Computed values

According to r2SCAN, the 193Ir nuclear gamma resonance (NGR) spectrum of LaNiIr$_2$ [R$\bar{3}$m] has a quadrupole splitting ΔE$_Q$ of Ir of -3.94 mm/s, an iridium electric field gradient (V$_{zz}$) of -25.5 ×10²¹ V/m² and an EFG asymmetry parameter η at the Ir site of 0.08.

At the r2SCAN level, Ba$_2$Pd$_4$AuIn$_3$ [P$\bar{4}$m2] shows a magnitude of the Au quadrupole coupling constant of 120 MHz and a highest NQR transition frequency for Au of 60.2 MHz.

According to r2SCAN, Nb$_2$AuB$_2$ [Cmmm] has a magnitude of the Au quadrupole coupling constant of 128 MHz, a highest NQR transition frequency for Au of 69.1 MHz, a boron electric field gradient (V$_{zz}$) of 0.45 ×10²¹ V/m², an EFG asymmetry parameter η at the B site of 0.33, a magnitude of the B quadrupole coupling constant of 0.439 MHz and a highest NQR transition frequency for B of 0.223 MHz.

At the r2SCAN + SOC level, Ti$_6$VNi$_5$ [P2/m] shows a magnetic anisotropy constant K of 0.0031 MJ/m³ and a magnetocrystalline anisotropy (MCA) of 0.0032 meV per magnetic atom.

According to r2SCAN + SOC, VCr [Imma] has a magnetic anisotropy constant K of 0.098 MJ/m³ and a magnetocrystalline anisotropy (MCA) of 0.0077 meV per magnetic atom.

According to r2SCAN + SOC, Ga3AsTeSe2 [Cm] (remark: The undoped crystal's own electrons and holes change the coefficient by 10 μV/K or more up to 10¹⁸ per cm³ at 600 K and up to 10¹⁹ at 900 K, and the second set's often at heavier doping and lower temperature too. Those values, of which some even have their sign reversed, hang on the gap, and on giving electrons and holes the same relaxation time. r2SCAN usually makes a gap too narrow. HSE06 gives these bands a gap of 0.85 eV) has an intrinsic thermopower along the most conductive direction at room temperature of -142 uV/K.

According to r2SCAN + SOC, free holes in AgSO$_3$F [P2$_1$] (remark: The holes are so heavy that they may hop rather than move in bands, which the calculation assumes) has a (PF/τ)_max (900 K) of 9.9 ×10¹⁰ W/(m K² s).

According to r2SCAN with HSE06 band edges, a Si$_{Al}$ center in Ba$_3$AlF$_9$ [Pnma] (in the growth that favours it most) has a formation energy (E$_F$ = E$_g$/2) of -0.75 eV.

According to r2SCAN, RbCl$_2$F$_8$ [C2/m] has an average volume per atom of 15.8 Å3/atom.

According to r2SCAN, TaNb$_2$Ir$_3$ [P4/mmm] has a highest NQR transition frequency for Nb of 1.00 MHz.

According to GW (G₀W₀@HSE06), Cu$_3$AsO$_4$ [I$\bar{4}$2m] has a calculated minimum direct energy gap of 1.25 eV.

At the HSE06 level, a V$_{Te}$ center in CuGa$_2$AsTe$_2$ [I$\bar{4}$m2] shows a (0/-2) defect level above the top of the valence band of 0.63 eV and a (0/-2) defect level below the bottom of the conduction band of 0.31 eV.

According to r2SCAN, Al$_2$WO$_6$ [P$\bar{3}$1m] has a polaron mass for electrons of 5.9 m_0.

At the r2SCAN level, a neutral N vacancy in Ba3CrN3 [P63/m] (N-rich) shows a defect formation energy (no ionic relaxation) of 3.46 eV.

At the r2SCAN + SOC level, CaV$_2$Ir$_2$ [I4/mmm] shows a magnetic anisotropy constant K of 7.69 MJ/m³ and a magnetocrystalline anisotropy (MCA) of 2.2 meV per magnetic atom.

At the r2SCAN + SOC level, Mn$_2$FeRh$_9$ [P4/mmm] shows a magnetic anisotropy constant K of -0.42 MJ/m³ and a magnetocrystalline anisotropy (MCA) of -0.14 meV per magnetic atom.

At the r2SCAN + SOC level, Ge3As2Te6 [R-3m] (remark: The undoped crystal's own electrons and holes change the coefficient by 10 μV/K or more up to 10¹⁸ per cm³ at 300 K, up to 10¹⁹ at 600 K and up to 10²⁰ at 900 K, and the second set's often at heavier doping and lower temperature too. Those values hang on the gap, and on giving electrons and holes the same relaxation time. r2SCAN usually makes a gap too narrow) shows an undoped electrical conductivity over relaxation time along the a axis at room temperature of 0.31 ×10¹⁸ per Ω m s, an undoped electrical conductivity over relaxation time along the a axis at 900 K of 11 ×10¹⁸ per Ω m s, a c-axis electrical conductivity per relaxation time σ/τ of the undoped material at room temperature of 0.050 ×10¹⁸ per Ω m s, a c-axis electrical conductivity per relaxation time σ/τ of the undoped material at 600 K of 1.2 ×10¹⁸ per Ω m s and a c-axis electrical conductivity per relaxation time σ/τ of the undoped material at 900 K of 5.0 ×10¹⁸ per Ω m s.

At the r2SCAN+rVV10 level, the 193Ir Mössbauer spectrum of InIrBr6 [C2] shows a quadrupole splitting ΔE$_Q$ of Ir of -0.23 mm/s, an iridium electric field gradient (V$_{zz}$) of -1.37 ×10²¹ V/m² and an EFG asymmetry parameter η at the Ir site of 0.78.

According to r2SCAN, CrGa$_2$ [P4/mmm] (remark: With all its spins parallel, the crystal lies 187 meV per spin above this order in r2SCAN, which is far more than in the model. So its spins don't follow the model, and none of these values can be relied on) has a Weiss temperature of 657 K.

At the r2SCAN level, Ba3SrZn2W2O12 [R3m] (at 300 K) shows a 100 × τ$_{4ph}$⁻¹/τ$_{total}$⁻¹ for heat-carrying modes of 27 and an off-diagonal contribution to lattice thermal conductivity in percent of 32.

At the r2SCAN level, Mn2Os(CN)6 [P-31m] shows a magnitude of the Os quadrupole coupling constant of 192 MHz, a highest NQR transition frequency for Os of 95.9 MHz, a carbon electric field gradient (V$_{zz}$) of -6.89 ×10²¹ V/m² and an EFG asymmetry parameter η at the C site of 0.15.

At the optB88-vdW level, V [Im$\bar{3}$m] shows an elastic stiffness coefficient c$_{44}$ of 8.5 GPa and an elastic stiffness coefficient c$_{66}$ of 8.5 GPa. Measurements on it find a C44 of 43 GPa (single crystal, 300 K).

According to r2SCAN + SOC, MnB [Cmcm] has an orbital moment per Mn atom (M ∥ c) of 0.024 μB and an orbital contribution to the Mn magnetic moment with spins oriented along the a axis of 0.022 μB.

According to r2SCAN + SOC, Hf$_3$Mn$_2$Ga$_6$ [Pmmn] has an orbital moment per Mn atom (M ∥ c) of 0.003 μB and an orbital contribution to the Mn magnetic moment with spins oriented along the a axis of 0.017 μB.